Computed values

1. H3PO4-assisted hydrolysis of the Si–O bond in Si(OH)3-OGa(OH)2(H2O) (gallium silicate cluster model) in aqueous solution, explicit solvation by 3 further H2O, 1 mol dm⁻³ etchant, by an associative mechanism: LC-ωPBE-D3(BJ)/SMD//B3LYP-D4 (remark: this method missed its lab check; the change with temperature is unreliable; the metal has fewer neighbors than in many solids, so may react far more easily than its film; the metal may hold too few waters; forms with a further bridge, which can be much lower, were left out) decadic logarithm of the Eyring–Polanyi rate per bond in s⁻¹ at 80 °C with etchant at 1 mol dm⁻³ 1.4, decadic logarithm of the Eyring–Polanyi rate per bond in s⁻¹ at 160 °C with etchant at 1 mol dm⁻³ 2.4
2. Ti–O bond cleavage in Ti(OH)2F-OTi(OH)3 (a cluster model of TiO2) by HCl in aqueous solution, reactants plus 3 explicit H2O, preformed etchant complex conc. 1 M, incoming group attaches to the metal first: PBE0-D3(BJ)/SMD//B3LYP-D4 (remark: this method missed its lab check; the change with temperature is unreliable; the metal has fewer neighbors than in many solids, so may react far more easily than its film; the metal may hold too few waters; ωB97M-V's barriers on metals are below measured ones; forms with a further bridge, which can be much lower, were left out) log10 of the reaction rate per bond in 1/s from the Eyring equation at 80 °C with the preassociated etchant complex at 1 M 7.8